At the the filling of voids (a learned potential's choice of filling) level, Fe2Sr3O4Cl2 in I4/mmm shows a F atoms taken up per formula unit of 1.
At the the filling of voids (a learned potential's choice of filling) level, Gd4SbSe3 in I4/mmm shows a F atoms taken up per formula unit of 4.